First-principles data

Calculations on a neutral $\mathrm{Vac_{Ba}}$ center in BaMgGe (P2$_{1}$3, cubic) (24 atoms per supercell) with DFT-r2SCAN yield a mean outward relaxation of the nearest neighbours around the defect of -0.007 Å and a maximum displacement of a host atom from its unrelaxed position of 0.254 Å.
Calculations on a neutral $\mathrm{Vac_{Al}}$ center in YGa$_{6}$Al (P4/mmm, tetragonal) (64 atoms per supercell) with DFT-r2SCAN yield a mean outward relaxation of the nearest neighbours around the defect of -0.090 Å and a maximum displacement of a host atom from its unrelaxed position of 0.215 Å.
With DFT-HSE06, we obtain for a neutral $\mathrm{Vac_{O}}$ center (site 2 of 3) in SrPbSn$_{2}$O$_{6}$ (Imm2, orthorhombic) (30 atoms per supercell) a mean outward relaxation of the nearest neighbours around the defect of -0.078 Å and a maximum displacement of a host atom from its unrelaxed position of 0.249 Å.
With DFT-r2SCAN, we obtain for a neutral Cd vacancy (site 4 of 4) in MgCd2S3 (Cm) (36-atom cell) a mean outward relaxation of the nearest neighbours around the defect of -0.022 Å and a maximum displacement of a host atom from its unrelaxed position of 0.168 Å.